Calculated properties

[r2SCAN+rVV10] K1 Sb1 Zn1 (P63/mmc): bulk modulus = 30 GPa
[DFT (r2SCAN)] Ba1 Pd6 Sn4 (P-6m2): bulk modulus = 108 GPa
[DFT (r2SCAN)] Cu3 Mg4 (I4/mmm): bulk modulus = 62 GPa
[r2SCAN+rVV10] KV3Sb5 (P6/mmm): bulk modulus = 38 GPa
[r2SCAN+rVV10] Ba2 Hf1 Se4 (I4/mmm): bulk modulus = 54 GPa
[DFT (r2SCAN)] calcium monophosphide (CaP) (P-62m): bulk modulus = 56 GPa
[r2SCAN+U] Li3VF6 (Pna21): bulk modulus = 61 GPa
[DFT (r2SCAN)] strontium fluorovanadate (Sr5V3O12F) (P63/m): bulk modulus = 76 GPa
[r2SCAN+rVV10] Au3 Bi5 Sb1 (P31m): bulk modulus = 56 GPa
[r2SCAN+rVV10] BaSrCuS3 (Cmcm): bulk modulus = 36 GPa
[DFT (r2SCAN)] Co3 La8 Ru1 (Cm): bulk modulus = 30 GPa
[DFT (r2SCAN)] B6 La3 Ru8 (Fmmm): bulk modulus = 198 GPa
[r2SCAN+rVV10] Ba3Al2As4 (C2/c): bulk modulus = 45 GPa
[DFT (r2SCAN)] Hf1 Rh6 Sc5 (Cmmm): bulk modulus = 156 GPa
[r2SCAN+rVV10] YO(NO3) (Pcca): bulk modulus = 66 GPa
[r2SCAN+U] Fe1 In1 O6 Pt1 (P42nm): bulk modulus = 182 GPa